## silver interstitial in amorphous SiBCN with 8% hydrogen, charge state +1, ground-state site in each structural model, averaged over models
r2SCAN results
remark: this method missed its lab check; the glass is a bond-switching model; the guest binds to a flaw of the glass in some cells
d_NN of Ag: 2.24 Å